Simulation summary

At the GGA-PBEsol level, trigonal Ga2Ni2LaMg [P-3m1, #164] shows an elastic constant C33 of 139.3 GPa, an elastic constant C44 of 35.61 GPa, a Drude plasma energy (mean over directions) of 4.158 eV, a Drude plasma energy (in the basal plane) of 4.673 eV, a Drude plasma energy (along c) of 2.864 eV and a resistivity times mean free path, ρλ (mean over directions) of 14.27 10⁻¹⁶ Ω m².